With r2SCAN+rVV10, we obtain for TaCr2Mo8 in C2/m a DOS near E_F (about ±0.4 eV) of 0.591 states/eV per atom.
Calculations on orthorhombic S₂SbSc₄ in #63 with DFT-PBEsol yield a DOS near E_F (about ±0.4 eV) of 0.587 states/eV per atom, a Voigt–Reuss–Hill shear modulus of 45.68 GPa, a Young's modulus (Voigt–Reuss–Hill average) of 117.9 GPa, a Poisson's ratio (Voigt–Reuss–Hill average) of 0.290, an isotropic aggregate V_P of 5.930 km/s and an isotropic aggregate V_S of 3.223 km/s.
Calculations on rhombohedral Ag₃Br₈Cu in #166 with GFN1-xTB (tight binding) yield a DOS near E_F (about ±0.4 eV) of 0.771 states/eV per atom.
With hybrid DFT (HSE06), we obtain for Ni4In3Sn3Sb2 in R3m a DOS near E_F (about ±0.4 eV) of 0.302 states/eV per atom.